Q: What does HSE06 give for Ga₃AlIn₂Sb₃As₃ (space group P1) (remark: doubtful: it includes the strain energy of another functional's geometry)?
A: The energy of mixing from GaInSbAs and GaAlSbAs in the Pmm2 structure is 1.130 meV/atom.

Q: What does PBEsol give for Ga3Al2InSb3As3 (space group P1)?
A: The energy of mixing from GaInSbAs and GaAlSbAs in the Pmm2 structure is 1.011 meV/atom.